Calculated properties

Within PBE0-D3(BJ) on r2SCAN+rVV10 geometries, the reaction Al-N + HBr → Al-Br + H-N of one molecule with one Al-N bond in a-AlN (averaged over 3 representative bonds) (remark: the same calculation in r2SCAN+rVV10 missed its lab check on reaction energies; a learned potential made the glass; the search is unsure in glasses with a metal; at some sites the attacked bond doesn't fully break; at some sites it includes a lasting rearrangement of the glass) is found to have a reaction energy relative to the gas-phase molecule and the pristine glass (negative = exothermic) of 2.82 eV.